Simulation summary

N2O adsorbed on Mo(110) with an Cl precoverage of 8.9 nm⁻², 1.12 nm² cell by rev-vdW-DF2 (remark: the layer rearranges into a higher form than its reference, and a lower one may exist; an adsorbed state may be short-lived) → shortest bond from adsorbate N to surface Mo 2.04 Å, N-N bond length within the adsorbate 1.39 Å, N-O bond length within the adsorbate 1.23 Å